| Compound | Space group | System | Theory | q_Bader(Ga) averaged over 2 atoms 3.8 Å from the defect center [e] |
|---|---|---|---|---|
| wurtzite GaN | P63mc | B on Ga's site next to P on N's site, charge 0 | r2SCAN meta-GGA | 1.60 |